At the r2SCAN level, rhombohedral Fe$_{6}$CoRu (#166) shows an absorption cross section per unit volume of a small sphere in water from 400 to 700 nm of 13 μm²/μm³ and an absorption cross section per unit volume of a small sphere in water from 700 to 1350 nm of 3.7 μm²/μm³.

According to r2SCAN, tetragonal Rh$_{5}$IrPd$_{2}$ (#139) has an absorption cross section per unit volume of a small sphere in water from 400 to 700 nm of 7.2 μm²/μm³ and an absorption cross section per unit volume of a small sphere in water from 700 to 1350 nm of 1.4 μm²/μm³.

According to r2SCAN, tetragonal NbIn$_{2}$ (#123) has an absorption cross section per unit volume of a small sphere in water from 400 to 700 nm of 9.9 μm²/μm³ and an absorption cross section per unit volume of a small sphere in water from 700 to 1350 nm of 6.7 μm²/μm³.

At the r2SCAN level, orthorhombic Zr$_{2}$TaRu$_{3}$ (#65) shows an absorption cross section per unit volume of a small sphere in water from 400 to 700 nm of 9.2 μm²/μm³ and an absorption cross section per unit volume of a small sphere in water from 700 to 1350 nm of 5.6 μm²/μm³.

According to r2SCAN, cubic V$_{6}$RhSn (#200) has an absorption cross section per unit volume of a small sphere in water from 400 to 700 nm of 11 μm²/μm³ and an absorption cross section per unit volume of a small sphere in water from 700 to 1350 nm of 2.8 μm²/μm³.

According to r2SCAN, monoclinic Mg$_{2}$Ni$_{2}$Ga$_{3}$ (#12) has an absorption cross section per unit volume of a small sphere in water from 400 to 700 nm of 15 μm²/μm³ and an absorption cross section per unit volume of a small sphere in water from 700 to 1350 nm of 5.6 μm²/μm³.

At the r2SCAN level, ZnGa4Al (C2/c) shows an absorption cross section per unit volume of a small sphere in water from 400 to 700 nm of 3.5 μm²/μm³ and an absorption cross section per unit volume of a small sphere in water from 700 to 1350 nm of 1.0 μm²/μm³.

At the r²SCAN+rVV10 level, rhombohedral BaHfBi$_{2}$ (#166) shows an absorption cross section per unit volume of a small sphere in water from 400 to 700 nm of 15 μm²/μm³ and an absorption cross section per unit volume of a small sphere in water from 700 to 1350 nm of 5.5 μm²/μm³.

At the r2SCAN level, monoclinic Pd$_{4}$AuB (#15) shows an absorption cross section per unit volume of a small sphere in water from 400 to 700 nm of 20 μm²/μm³ and an absorption cross section per unit volume of a small sphere in water from 700 to 1350 nm of 5.3 μm²/μm³.

According to r2SCAN, tetragonal Mg$_{2}$Pt$_{9}$Bi (#123) has an absorption cross section per unit volume of a small sphere in water from 400 to 700 nm of 11 μm²/μm³ and an absorption cross section per unit volume of a small sphere in water from 700 to 1350 nm of 3.3 μm²/μm³.

At the r2SCAN level, cubic ZrRh$_{2}$Zn (#225) shows an absorption cross section per unit volume of a small sphere in water from 400 to 700 nm of 14 μm²/μm³ and an absorption cross section per unit volume of a small sphere in water from 700 to 1350 nm of 4.3 μm²/μm³.

According to r2SCAN, CaCo2B2 (I4/mmm) has an absorption cross section per unit volume of a small sphere in water from 400 to 700 nm of 18 μm²/μm³ and an absorption cross section per unit volume of a small sphere in water from 700 to 1350 nm of 8.8 μm²/μm³.